First-principles data

According to r2SCAN, IrF3 [R-3c] (at 300 kelvin) has a median mean free path of heat-carrying phonons of 62 nm, a median group velocity vg of the heat carriers of 3.1 km s⁻¹ and a median lifetime of heat-carrying phonons of 19 ps.

At the r2SCAN level, Ba3ZnSb2O9 [P-3m1] (at 300 K) shows a third-order anharmonic force in classically sampled thermal configurations as a percent of the harmonic force of 16, a percentage share of four-phonon interactions in the scattering of heat-conducting phonons of 8 and a percentage of lattice thermal conductivity from wave-like tunnelling of 11.